{"compound": "Ba₂MgF₆ (barium magnesium fluoride)", "space_group": "I4/mmm", "system": "(001) in-plane biaxial strain of +1.5%, no out-of-plane cell relaxation", "method": "B1WC", "calculated band gap [eV]": 8.62}